{"compound": "non-crystalline HfO2 with 6.7 OH nm⁻², on which O-H* + MoOF4 → O-MoOF3* + HF has taken place", "system": "reaction MoOF3* + H2 → MoHOF2* + HF, at a gas pressure of 10 Pa, in a 1.19 nm² simulation cell", "method": "transition-state theory on ωB97M-V//r²SCAN+rVV10", "remark": "not checked against measurements; an unconfirmed saddle; one patch of a glass that a learned potential made; the precursor's own reaction is doubtful; with estimated vibrations", "log10 of the site-normalised net rate (s⁻¹) at 150 °C, parallel reactions not considered": -10.6, "log10 of the site-normalised net rate (s⁻¹) at 250 °C, parallel reactions not considered": -7.8, "log10 of the site-normalised net rate (s⁻¹) at 350 °C, parallel reactions not considered": -5.9, "log10 of the site-normalised net rate (s⁻¹) at 450 °C, parallel reactions not considered": -4.5}